{"formula": "CuInSn2SiN4", "sg": "P21", "xc": "r²SCAN+rVV10", "volume per atom [A^3/atom]": 15}
{"formula": "Mn4Fe4F25", "sg": "P1", "xc": "r²SCAN+U", "volume per atom [A^3/atom]": 13}
{"formula": "SrBi2NiSe5", "sg": "Cmcm", "xc": "r2SCAN meta-GGA", "volume per atom [A^3/atom]": 26}
{"formula": "MgAl3O", "sg": "P3m1", "case": "non-spin-polarized", "xc": "r2SCAN meta-GGA", "volume per atom [A^3/atom]": 14}
{"formula": "Ta2Cr3C2", "sg": "I4/mmm", "xc": "r2SCAN meta-GGA", "volume per atom [A^3/atom]": 12}
{"formula": "Fe3CoAl4", "sg": "I4/mmm", "xc": "r2SCAN meta-GGA", "volume per atom [A^3/atom]": 12}
{"formula": "Nb2CoP", "sg": "P21/m", "xc": "r2SCAN meta-GGA", "volume per atom [A^3/atom]": 14}
{"formula": "NbSe", "sg": "P-1", "case": "non-spin-polarized", "xc": "r²SCAN+rVV10", "volume per atom [A^3/atom]": 19}